Calculated properties

## GaAs, H–B defect pair (H_i–B_Ga), charge -1, atom: As with 1 B at 2.13 Å and 3 Ga at 2.45 to 2.48 Å, 2.1 Å from the defect
r2SCAN ΔSCF results
remark: such values missed their lab check; one k-point can split like atoms by about 0.3 eV
As 3d BE shift vs. pristine crystal: -0.15 eV
As 3d initial-state CLS vs. defect-free bulk: -0.16 eV
screening contribution to the As 3d binding-energy shift with respect to the pristine crystal: 0.01 eV